formula & case & functional & remark & mass-weighted displacement ΔQ between charge states -1 and -2 [amu^½ Å] & maximum displacement of any atom between the q = -1 and q = -2 geometries [Å] \\
\hline
m-hafnium oxide & pair made of N on the O site and N on the O site, on the O site with 4 Hf neighbours at a mean 2.20 Å and the O site with 4 Hf neighbours at a mean 2.20 Å, net spin 1 μB at charge -1 and 0 μB at charge -2, in a metastable form at charge -2 & DFT-r2SCAN & one charge is never the lowest (negative U); the pair isn't bound at some charges & 2.67 & 0.11 \\